DFT results

CaY2O4 in Fd-3m by PBEsol → Hill shear modulus 48.61 GPa, isotropic Young's modulus in the Voigt–Reuss–Hill (VRH) scheme 128.5 GPa, single-crystal elastic constant C11 165.9 GPa, single-crystal elastic constant C12 97.02 GPa, single-crystal elastic constant C44 61.25 GPa, Voigt-Reuss-Hill Poisson ratio ν_VRH 0.322
CuAg3Cd2I8 in C2 by PET-OMat-S (machine-learned potential) → Hill shear modulus 5.64 GPa, isotropic Young's modulus in the Voigt–Reuss–Hill (VRH) scheme 14.55 GPa, largest normal-mode wavenumber at the simulation cell's Brillouin-zone center 136.5 cm-1, mixing energy relative to Ag₂CdI₄ and Cu₂CdI₄ in the I4̄2m structure 2.199 meV atom⁻¹, Voigt-Reuss-Hill Poisson ratio ν_VRH 0.291, polycrystalline longitudinal elastic wave velocity v_l 1.959 km s⁻¹
Mg3 Rh4 V1 in P4/mmm, No. 123 by PET-OMat-S (machine-learned potential) → Hill shear modulus 56.52 GPa, isotropic Young's modulus in the Voigt–Reuss–Hill (VRH) scheme 147.4 GPa, single-crystal elastic constant C11 180.1 GPa, single-crystal elastic constant C12 108.4 GPa, single-crystal elastic constant C13 96.03 GPa, single-crystal elastic constant C33 172.2 GPa
Co1 Cr1 Ir2 in P4/mmm, No. 123 by MACE-MPA-0 (machine-learned potential) → Hill shear modulus 188.3 GPa, isotropic Young's modulus in the Voigt–Reuss–Hill (VRH) scheme 461.6 GPa, Voigt-Reuss-Hill Poisson ratio ν_VRH 0.225, polycrystalline longitudinal elastic wave velocity v_l 5.809 km s⁻¹, speed of sound (shear waves, polycrystal) 3.459 km s⁻¹, Debye temperature from elastic wave velocities 484.1 K
Cu1 S4 Sc8 Se2 Zn1 in C2/m, No. 12 by MACE-MPA-0 (machine-learned potential) → Hill shear modulus 47.60 GPa, isotropic Young's modulus in the Voigt–Reuss–Hill (VRH) scheme 120.6 GPa, largest normal-mode wavenumber at the simulation cell's Brillouin-zone center 301.6 cm-1, mixing energy relative to Sc₄CuSeS₂ and Sc₄ZnSeS₂ in the P2/m structure -1.237 meV atom⁻¹, Voigt-Reuss-Hill Poisson ratio ν_VRH 0.267, polycrystalline longitudinal elastic wave velocity v_l 5.907 km s⁻¹
Ca1 Mg4 O6 Sr1 in C2/m, No. 12 by SevenNet-l3i5 (machine-learned potential) → Hill shear modulus 63.07 GPa, isotropic Young's modulus in the Voigt–Reuss–Hill (VRH) scheme 159.2 GPa, largest normal-mode wavenumber at the simulation cell's Brillouin-zone center 564.5 cm-1, Voigt-Reuss-Hill Poisson ratio ν_VRH 0.262, polycrystalline longitudinal elastic wave velocity v_l 7.325 km s⁻¹, speed of sound (shear waves, polycrystal) 4.158 km s⁻¹
Au3 Cu1 Ni5 in Imm2, No. 44 by MACE-MPA-0 (machine-learned potential) → Hill shear modulus 54.90 GPa, isotropic Young's modulus in the Voigt–Reuss–Hill (VRH) scheme 147.2 GPa, largest normal-mode wavenumber at the simulation cell's Brillouin-zone center 218.1 cm-1, mixing energy relative to Ni₅Cu₄ and Ni₅Au₄ in the I4/mmm structure 5.098 meV atom⁻¹, Voigt-Reuss-Hill Poisson ratio ν_VRH 0.340, polycrystalline longitudinal elastic wave velocity v_l 4.179 km s⁻¹
Ga1 In3 P1 Sb3 in Cm, No. 8 by PBEsol → Hill shear modulus 24.78 GPa, isotropic Young's modulus in the Voigt–Reuss–Hill (VRH) scheme 63.71 GPa, Voigt-Reuss-Hill Poisson ratio ν_VRH 0.285, empirically estimated Vickers hardness 3.742 GPa, polycrystalline longitudinal elastic wave velocity v_l 3.867 km s⁻¹, speed of sound (shear waves, polycrystal) 2.119 km s⁻¹
ordered Mo₀.₂₅W₀.₇₅Pt₂ in Immm, No. 71 by PET-OMat-S (machine-learned potential) → Hill shear modulus 79.86 GPa, isotropic Young's modulus in the Voigt–Reuss–Hill (VRH) scheme 218.7 GPa, largest normal-mode wavenumber at the simulation cell's Brillouin-zone center 210.2 cm-1, mixing energy relative to MoPt₂ and WPt₂ in the P6/mmm structure -0.695 meV atom⁻¹, Voigt-Reuss-Hill Poisson ratio ν_VRH 0.369, polycrystalline longitudinal elastic wave velocity v_l 4.438 km s⁻¹
Ca5 La1 N4 in C2/m, No. 12 by PET-OMat-S (machine-learned potential) → Hill shear modulus 29.37 GPa, isotropic Young's modulus in the Voigt–Reuss–Hill (VRH) scheme 71.54 GPa, Voigt-Reuss-Hill Poisson ratio ν_VRH 0.218, polycrystalline longitudinal elastic wave velocity v_l 5.076 km s⁻¹, speed of sound (shear waves, polycrystal) 3.049 km s⁻¹, Debye temperature from elastic wave velocities 365.2 K
K2SrZn2SeS3 in Cm by SevenNet-0+D3(BJ) (machine-learned potential) → Hill shear modulus 13.09 GPa, isotropic Young's modulus in the Voigt–Reuss–Hill (VRH) scheme 33.99 GPa, largest normal-mode wavenumber at the simulation cell's Brillouin-zone center 295.6 cm-1, mixing energy relative to K₂SrZn₂S₄ and K₂SrZn₂Se₄ in the C2/m structure -1.572 meV atom⁻¹, Voigt-Reuss-Hill Poisson ratio ν_VRH 0.298, polycrystalline longitudinal elastic wave velocity v_l 3.634 km s⁻¹
Ca1 O6 Pb1 Sn2 in Amm2, No. 38 by PBEsol → Hill shear modulus 36.20 GPa, isotropic Young's modulus in the Voigt–Reuss–Hill (VRH) scheme 94.93 GPa, Voigt-Reuss-Hill Poisson ratio ν_VRH 0.311
IrAlO4 in P21/c by MACE-MPA-0 (machine-learned potential) → Hill shear modulus 83.30 GPa, isotropic Young's modulus in the Voigt–Reuss–Hill (VRH) scheme 218.4 GPa, largest normal-mode wavenumber at the simulation cell's Brillouin-zone center 662.1 cm-1, Voigt-Reuss-Hill Poisson ratio ν_VRH 0.311, polycrystalline longitudinal elastic wave velocity v_l 6.271 km s⁻¹, speed of sound (shear waves, polycrystal) 3.286 km s⁻¹
Ga2Ti2O7 in P21/c by MACE-MPA-0 (machine-learned potential) → Hill shear modulus 24.87 GPa, isotropic Young's modulus in the Voigt–Reuss–Hill (VRH) scheme 66.70 GPa, Voigt-Reuss-Hill Poisson ratio ν_VRH 0.341, polycrystalline longitudinal elastic wave velocity v_l 5.096 km s⁻¹, speed of sound (shear waves, polycrystal) 2.505 km s⁻¹, Debye temperature from elastic wave velocities 354.1 K
half-Heusler HfRhAs in F-43m by PET-OMat-S+D3(BJ) (machine-learned potential) → Hill shear modulus 59.42 GPa, isotropic Young's modulus in the Voigt–Reuss–Hill (VRH) scheme 159.2 GPa, single-crystal elastic constant C11 223.6 GPa, single-crystal elastic constant C12 136.0 GPa, single-crystal elastic constant C44 72.86 GPa, Voigt-Reuss-Hill Poisson ratio ν_VRH 0.339
Mg6SiGe3 in Amm2 by PET-OMAD-S (machine-learned potential) → Hill shear modulus 23.59 GPa, isotropic Young's modulus in the Voigt–Reuss–Hill (VRH) scheme 61.81 GPa, largest normal-mode wavenumber at the simulation cell's Brillouin-zone center 308.4 cm-1, mixing energy relative to Mg₃Si₂ and Mg₃Ge₂ in the P4/mbm structure 1.820 meV atom⁻¹, Voigt-Reuss-Hill Poisson ratio ν_VRH 0.310, polycrystalline longitudinal elastic wave velocity v_l 5.079 km s⁻¹
Cr1 Ga5 Ti6 in Immm, No. 71 by SevenNet-0 (machine-learned potential) → Hill shear modulus 20.30 GPa, isotropic Young's modulus in the Voigt–Reuss–Hill (VRH) scheme 57.60 GPa, Voigt-Reuss-Hill Poisson ratio ν_VRH 0.419, polycrystalline longitudinal elastic wave velocity v_l 4.893 km s⁻¹, speed of sound (shear waves, polycrystal) 1.825 km s⁻¹, Debye temperature from elastic wave velocities 246.7 K
fluorite-type radium fluoride by r2SCAN → Hill shear modulus 22.15 GPa, isotropic Young's modulus in the Voigt–Reuss–Hill (VRH) scheme 58.65 GPa, single-crystal elastic constant C11 82.43 GPa, single-crystal elastic constant C12 41.92 GPa, single-crystal elastic constant C44 23.52 GPa, Voigt-Reuss-Hill Poisson ratio ν_VRH 0.324
CrIrNi in P21/m by PET-OMat-S (machine-learned potential) → Hill shear modulus 112.2 GPa, isotropic Young's modulus in the Voigt–Reuss–Hill (VRH) scheme 292.3 GPa, Voigt-Reuss-Hill Poisson ratio ν_VRH 0.302, polycrystalline longitudinal elastic wave velocity v_l 5.390 km s⁻¹, speed of sound (shear waves, polycrystal) 2.871 km s⁻¹, Debye temperature from elastic wave velocities 413.6 K
Ag1 In1 Mg1 Se3 in Cm, No. 8 by PET-OMat-S+D3(BJ) (machine-learned potential) → Hill shear modulus 11.42 GPa, isotropic Young's modulus in the Voigt–Reuss–Hill (VRH) scheme 31.83 GPa, Voigt-Reuss-Hill Poisson ratio ν_VRH 0.393, polycrystalline longitudinal elastic wave velocity v_l 3.622 km s⁻¹, speed of sound (shear waves, polycrystal) 1.521 km s⁻¹, Debye temperature from elastic wave velocities 170.5 K
Fe3CuSb4Te4 in Pm by PET-OMat-S (machine-learned potential) (remark: not the ground state) → Hill shear modulus 8.49 GPa, isotropic Young's modulus in the Voigt–Reuss–Hill (VRH) scheme 23.68 GPa, largest normal-mode wavenumber at the simulation cell's Brillouin-zone center 215.0 cm-1, mixing energy relative to CuSbTe and FeSbTe in the Pnma structure 4.355 meV atom⁻¹, Voigt-Reuss-Hill Poisson ratio ν_VRH 0.395, polycrystalline longitudinal elastic wave velocity v_l 2.909 km s⁻¹
Pt4 Rh1 in I4/m, No. 87 by MACE-MPA-0 (machine-learned potential) → Hill shear modulus 68.71 GPa, isotropic Young's modulus in the Voigt–Reuss–Hill (VRH) scheme 188.6 GPa, single-crystal elastic constant C11 324.1 GPa, single-crystal elastic constant C12 199.6 GPa, single-crystal elastic constant C13 215.8 GPa, single-crystal elastic constant C33 311.4 GPa
BaAu3Bi3 in P63/m by PET-MAD-S 1.6 (machine-learned potential) → Hill shear modulus 13.55 GPa, isotropic Young's modulus in the Voigt–Reuss–Hill (VRH) scheme 36.77 GPa, single-crystal elastic constant C11 53.28 GPa, single-crystal elastic constant C12 29.93 GPa, single-crystal elastic constant C13 38.66 GPa, single-crystal elastic constant C33 74.54 GPa
Nb4 W3 in Cm, No. 8 by PET-OMAD-S (machine-learned potential) → Hill shear modulus 60.82 GPa, isotropic Young's modulus in the Voigt–Reuss–Hill (VRH) scheme 165.7 GPa, Voigt-Reuss-Hill Poisson ratio ν_VRH 0.362, polycrystalline longitudinal elastic wave velocity v_l 4.635 km s⁻¹, speed of sound (shear waves, polycrystal) 2.153 km s⁻¹, Debye temperature from elastic wave velocities 282.5 K